Relaxed structures from a DFT study of these cases:
- interstitial B in Al (Fm-3m)
- interstitial B next to a vacancy of Al in Al (Fm-3m)

They can include metastable forms and reference structures, such as a clean host or a free molecule. Learned potentials proposed many of the starting structures, and made any amorphous part.

A periodic cell (216 Al and 1 B atoms), relaxed in r2SCAN:
217
Lattice="0 11.9864 11.9864 11.9864 0 11.9864 11.9864 11.9864 0" pbc="T T T"
Al 6.002 6.002 0
Al 7.991 7.991 -0.002
Al 9.98 9.98 0
B 1.998 1.998 1.998
Al 6.002 4.013 1.998
Al 4.013 6.002 1.998
Al 11.969 9.98 1.998
Al 9.98 11.969 1.998
Al 6.002 1.998 4.013
Al 4.031 4.031 4.031
Al 7.994 3.996 3.996
Al 1.998 6.002 4.013
Al 6.002 6.002 3.995
Al 3.996 7.994 3.996
Al 7.991 7.991 3.997
Al 11.986 7.988 3.996
Al 9.98 9.98 3.995
Al 13.984 9.98 4.013
Al 7.988 11.986 3.996
Al 11.951 11.951 4.031
Al 9.98 13.984 4.013
Al 13.984 13.984 4.12
Al 6.002 0 6.002
Al 4.013 1.998 6.002
Al 1.998 4.013 6.002
Al 6.002 3.995 6.002
Al 0 6.002 6.002
Al 3.995 6.002 6.002
Al 7.992 5.993 5.993
Al 5.993 7.992 5.993
Al 9.989 7.99 5.993
Al 7.99 9.989 5.993
Al 11.987 9.98 6.002
Al 15.981 9.98 6.002
Al 9.98 11.987 6.002
Al 13.984 11.969 6.002
Al 11.969 13.984 6.002
Al 9.98 15.981 6.002
Al 7.991 -0.002 7.991
Al 3.996 3.996 7.994
Al 7.991 3.997 7.991
Al 11.986 3.996 7.988
Al 5.993 5.993 7.992
Al 9.989 5.993 7.99
Al -0.002 7.991 7.991
Al 3.997 7.991 7.991
Al 7.991 7.991 7.991
Al 11.985 7.991 7.991
Al 15.984 7.991 7.991
Al 5.993 9.989 7.99
Al 9.989 9.989 7.992
Al 13.984 9.985 7.999
Al 17.979 9.989 7.992
Al 3.996 11.986 7.988
Al 7.991 11.985 7.991
Al 11.986 11.986 7.994
Al 15.983 11.986 7.994
Al 9.985 13.984 7.999
Al 13.984 13.984 7.985
Al 17.983 13.984 7.999
Al 7.991 15.984 7.991
Al 11.986 15.983 7.994
Al 9.989 17.979 7.992
Al 13.984 17.983 7.999
Al 9.98 0 9.98
Al 11.969 1.998 9.98
Al 9.98 3.995 9.98
Al 13.984 4.013 9.98
Al 7.99 5.993 9.989
Al 11.987 6.002 9.98
Al 15.981 6.002 9.98
Al 5.993 7.99 9.989
Al 9.989 7.992 9.989
Al 13.984 7.999 9.985
Al 17.979 7.992 9.989
Al 0 9.98 9.98
Al 3.995 9.98 9.98
Al 7.992 9.989 9.989
Al 11.985 9.991 9.991
Al 15.983 9.991 9.991
Al 19.977 9.989 9.989
Al 1.998 11.969 9.98
Al 6.002 11.987 9.98
Al 9.991 11.985 9.991
Al 13.984 11.989 9.99
Al 17.978 11.985 9.991
Al 4.013 13.984 9.98
Al 7.999 13.984 9.985
Al 11.989 13.984 9.99
Al 15.98 13.984 9.99
Al 19.969 13.984 9.985
Al 6.002 15.981 9.98
Al 9.991 15.983 9.991
Al 13.984 15.98 9.99
Al 17.978 15.983 9.991
Al 7.992 17.979 9.989
Al 11.985 17.978 9.991
Al 15.983 17.978 9.991
Al 9.989 19.977 9.989
Al 13.984 19.969 9.985
Al 9.98 1.998 11.969
Al 7.988 3.996 11.986
Al 11.951 4.031 11.951
Al 9.98 6.002 11.987
Al 13.984 6.002 11.969
Al 3.996 7.988 11.986
Al 7.991 7.991 11.985
Al 11.986 7.994 11.986
Al 15.983 7.994 11.986
Al 1.998 9.98 11.969
Al 6.002 9.98 11.987
Al 9.991 9.991 11.985
Al 13.984 9.99 11.989
Al 17.978 9.991 11.985
Al 4.031 11.951 11.951
Al 7.994 11.986 11.986
Al 11.987 11.987 11.987
Al 15.981 11.987 11.987
Al 19.975 11.986 11.986
Al 6.002 13.984 11.969
Al 9.99 13.984 11.989
Al 13.984 13.984 11.986
Al 17.979 13.984 11.989
Al 7.994 15.983 11.986
Al 11.987 15.981 11.987
Al 15.981 15.981 11.987
Al 9.991 17.978 11.985
Al 13.984 17.979 11.989
Al 17.978 17.978 11.985
Al 11.986 19.975 11.986
Al 9.98 4.013 13.984
Al 13.984 4.12 13.984
Al 11.969 6.002 13.984
Al 9.985 7.999 13.984
Al 13.984 7.985 13.984
Al 17.983 7.999 13.984
Al 4.013 9.98 13.984
Al 7.999 9.985 13.984
Al 11.989 9.99 13.984
Al 15.98 9.99 13.984
Al 19.969 9.985 13.984
Al 6.002 11.969 13.984
Al 9.99 11.989 13.984
Al 13.984 11.986 13.984
Al 17.979 11.989 13.984
Al 4.12 13.984 13.984
Al 7.985 13.984 13.984
Al 11.986 13.984 13.984
Al 15.982 13.984 13.984
Al 19.983 13.984 13.984
Al 23.848 13.984 13.984
Al 9.99 15.98 13.984
Al 13.984 15.982 13.984
Al 17.979 15.98 13.984
Al 7.999 17.983 13.984
Al 11.989 17.979 13.984
Al 15.98 17.979 13.984
Al 19.969 17.983 13.984
Al 9.985 19.969 13.984
Al 13.984 19.983 13.984
Al 17.983 19.969 13.984
Al 13.984 23.848 13.984
Al 9.98 6.002 15.981
Al 7.991 7.991 15.984
Al 11.986 7.994 15.983
Al 6.002 9.98 15.981
Al 9.991 9.991 15.983
Al 13.984 9.99 15.98
Al 17.978 9.991 15.983
Al 7.994 11.986 15.983
Al 11.987 11.987 15.981
Al 15.981 11.987 15.981
Al 9.99 13.984 15.98
Al 13.984 13.984 15.982
Al 17.979 13.984 15.98
Al 11.987 15.981 15.981
Al 15.981 15.981 15.981
Al 19.975 15.983 15.983
Al 23.938 16.017 16.017
Al 9.991 17.978 15.983
Al 13.984 17.979 15.98
Al 17.978 17.978 15.983
Al 15.983 19.975 15.983
Al 16.017 23.938 16.017
Al 9.989 7.992 17.979
Al 13.984 7.999 17.983
Al 7.992 9.989 17.979
Al 11.985 9.991 17.978
Al 15.983 9.991 17.978
Al 9.991 11.985 17.978
Al 13.984 11.989 17.979
Al 17.978 11.985 17.978
Al 7.999 13.984 17.983
Al 11.989 13.984 17.979
Al 15.98 13.984 17.979
Al 19.969 13.984 17.983
Al 9.991 15.983 17.978
Al 13.984 15.98 17.979
Al 17.978 15.983 17.978
Al 11.985 17.978 17.978
Al 15.983 17.978 17.978
Al 19.977 17.979 17.979
Al 13.984 19.969 17.983
Al 17.979 19.977 17.979
Al 9.989 9.989 19.977
Al 13.984 9.985 19.969
Al 11.986 11.986 19.975
Al 9.985 13.984 19.969
Al 13.984 13.984 19.983
Al 17.983 13.984 19.969
Al 15.983 15.983 19.975
Al 13.984 17.983 19.969
Al 17.979 17.979 19.977
Al 19.977 19.977 19.977
Al 13.984 13.984 23.848
Al 16.017 16.017 23.938
Al 23.938 23.938 23.938

A periodic cell (215 Al and 1 B atoms), relaxed in r2SCAN:
216
Lattice="0 11.9864 11.9864 11.9864 0 11.9864 11.9864 11.9864 0" pbc="T T T"
Al 10.017 10.019 0
Al 3.998 1.995 2.01
Al 2.029 4.026 2.029
Al 5.994 3.995 1.999
Al 4.003 5.999 1.996
Al 5.996 7.989 1.997
Al 7.981 9.979 1.999
Al 11.986 10.019 1.969
Al 9.977 11.951 2.01
Al 11.986 13.971 2.095
Al 3.996 -0.001 3.996
Al 2.01 1.995 3.998
Al 4.003 3.992 4.003
Al 7.992 3.997 3.995
Al 1.996 5.999 4.003
Al 5.992 5.991 3.995
Al 3.995 7.99 3.995
Al 7.989 7.984 3.997
Al 5.996 9.989 3.994
Al 9.988 9.979 4.005
Al 13.985 9.979 4.005
Al 7.991 11.985 3.996
Al 11.986 11.97 3.994
Al 1.999 3.995 5.994
Al 5.993 3.996 5.993
Al 9.987 3.995 5.992
Al 3.995 5.991 5.992
Al 7.991 5.991 5.994
Al 1.997 7.989 5.996
Al 5.993 7.992 5.993
Al 9.99 7.989 5.99
Al 3.994 9.989 5.996
Al 7.992 9.989 5.991
Al 11.986 9.986 5.999
Al 15.981 9.989 5.991
Al 5.993 11.984 5.993
Al 9.989 11.986 5.993
Al 13.984 11.986 5.993
Al 7.987 13.982 5.998
Al 11.986 13.982 5.986
Al 15.985 13.982 5.998
Al 9.987 15.981 5.994
Al 11.986 17.983 6.002
Al 7.991 -0.001 7.991
Al 9.977 1.995 7.989
Al 3.995 3.997 7.992
Al 7.983 3.992 7.983
Al 11.986 4.006 7.986
Al 5.994 5.991 7.991
Al 9.99 5.999 7.983
Al 13.982 5.999 7.983
Al 3.997 7.984 7.989
Al 7.991 7.99 7.991
Al 11.986 7.996 7.988
Al 15.982 7.99 7.991
Al 1.999 9.979 7.981
Al 5.991 9.989 7.992
Al 9.987 9.988 7.992
Al 13.986 9.988 7.992
Al 17.982 9.989 7.992
Al 3.996 11.985 7.991
Al 7.991 11.985 7.991
Al 11.986 11.987 7.989
Al 15.982 11.985 7.991
Al 5.998 13.982 7.987
Al 9.99 13.984 7.99
Al 13.983 13.984 7.99
Al 17.975 13.982 7.987
Al 7.992 15.984 7.992
Al 11.986 15.981 7.99
Al 9.99 17.98 7.993
Al 13.983 17.98 7.993
Al 11.986 19.986 8.003
Al 7.989 1.995 9.977
Al 5.992 3.995 9.987
Al 9.958 4.026 9.958
Al 7.983 5.999 9.99
Al 11.986 5.993 9.981
Al 15.99 5.999 9.99
Al 5.99 7.989 9.99
Al 9.989 7.99 9.989
Al 13.984 7.99 9.989
Al 0 10.019 10.017
Al 4.005 9.979 9.988
Al 7.992 9.988 9.987
Al 11.986 9.989 9.99
Al 15.981 9.988 9.987
Al 19.968 9.979 9.988
Al 2.01 11.951 9.977
Al 5.993 11.986 9.989
Al 9.989 11.985 9.989
Al 13.984 11.985 9.989
Al 17.98 11.986 9.989
Al 7.99 13.984 9.99
Al 11.986 13.983 9.988
Al 15.983 13.984 9.99
Al 5.994 15.981 9.987
Al 9.989 15.98 9.989
Al 13.984 15.98 9.989
Al 7.993 17.98 9.99
Al 11.986 17.976 9.99
Al 15.98 17.98 9.99
Al 9.991 19.978 9.991
Al 13.982 19.978 9.991
B 11.986 1.849 11.986
Al 7.986 4.006 11.986
Al 15.987 4.006 11.986
Al 11.986 4.057 11.986
Al 9.981 5.993 11.986
Al 13.992 5.993 11.986
Al 7.988 7.996 11.986
Al 11.986 7.987 11.986
Al 15.985 7.996 11.986
Al 1.969 10.019 11.986
Al 5.999 9.986 11.986
Al 9.99 9.989 11.986
Al 13.983 9.989 11.986
Al 17.974 9.986 11.986
Al 3.994 11.97 11.986
Al 7.989 11.987 11.986
Al 11.986 11.983 11.986
Al 15.984 11.987 11.986
Al 19.979 11.97 11.986
Al 2.095 13.971 11.986
Al 5.986 13.982 11.986
Al 9.988 13.983 11.986
Al 13.985 13.983 11.986
Al 17.987 13.982 11.986
Al 21.877 13.971 11.986
Al 7.99 15.981 11.986
Al 11.986 15.982 11.986
Al 15.983 15.981 11.986
Al 6.002 17.983 11.986
Al 9.99 17.976 11.986
Al 13.983 17.976 11.986
Al 17.971 17.983 11.986
Al 8.003 19.986 11.986
Al 11.986 19.977 11.986
Al 15.97 19.986 11.986
Al 7.983 5.999 13.982
Al 11.986 5.993 13.992
Al 9.989 7.99 13.984
Al 13.984 7.99 13.984
Al 4.005 9.979 13.985
Al 7.992 9.988 13.986
Al 11.986 9.989 13.983
Al 15.981 9.988 13.986
Al 5.993 11.986 13.984
Al 9.989 11.985 13.984
Al 13.984 11.985 13.984
Al 17.98 11.986 13.984
Al 7.99 13.984 13.983
Al 11.986 13.983 13.985
Al 15.983 13.984 13.983
Al 19.975 13.982 13.996
Al 9.989 15.98 13.984
Al 13.984 15.98 13.984
Al 17.979 15.981 13.986
Al 21.944 16.013 14.015
Al 7.993 17.98 13.983
Al 11.986 17.976 13.983
Al 15.98 17.98 13.983
Al 9.991 19.978 13.982
Al 13.982 19.978 13.982
Al 17.977 19.976 13.983
Al 13.996 23.937 13.996
Al 11.986 4.006 15.987
Al 9.99 5.999 15.99
Al 7.991 7.99 15.982
Al 11.986 7.996 15.985
Al 5.991 9.989 15.981
Al 9.987 9.988 15.981
Al 13.986 9.988 15.981
Al 7.991 11.985 15.982
Al 11.986 11.987 15.984
Al 15.982 11.985 15.982
Al 5.998 13.982 15.985
Al 9.99 13.984 15.983
Al 13.983 13.984 15.983
Al 17.975 13.982 15.985
Al 21.963 13.982 15.984
Al 11.986 15.981 15.983
Al 15.981 15.984 15.981
Al 19.97 15.978 15.989
Al 9.99 17.98 15.98
Al 13.983 17.98 15.98
Al 17.981 17.977 15.982
Al 11.986 19.986 15.97
Al 15.983 19.971 15.983
Al 7.992 9.989 17.982
Al 11.986 9.986 17.974
Al 9.989 11.986 17.98
Al 13.984 11.986 17.98
Al 7.987 13.982 17.975
Al 11.986 13.982 17.987
Al 15.985 13.982 17.975
Al 13.986 15.981 17.979
Al 17.98 15.983 17.98
Al 11.986 17.983 17.971
Al 15.982 17.977 17.981
Al 19.977 17.977 17.979
Al 13.983 19.976 17.977
Al 17.98 19.979 17.98
Al 21.976 19.976 17.982
Al 17.98 23.97 17.98
Al 9.988 9.979 19.968
Al 11.986 11.97 19.979
Al 13.996 13.982 19.975
Al 15.989 15.978 19.97
Al 17.979 17.977 19.977
Al 19.976 19.971 19.976
Al 11.986 13.971 21.877
Al 14.015 16.013 21.944
Al 15.984 13.982 21.963
Al 17.982 19.976 21.976
Al 21.963 23.937 21.963
